DFT results

Calculations on the reaction Rh(cyclo[CH2CHCHCHCHCH])(EtCp)* → Rh(EtCp)* + cyclo[CH2CHCHCHCHCH]* on Rh(211) with harmonic transition-state theory on RPBE//rev-vdW-DF2 (remark: a bond is so stretched that an adsorbate may be little more than its pieces) yield a log10 of the forward rate constant in s⁻¹ at 200 °C of 10.7, a log10 of the forward rate constant in s⁻¹ at 300 °C of 11.1 and a log10 of the forward rate constant in s⁻¹ at 400 °C of 11.4.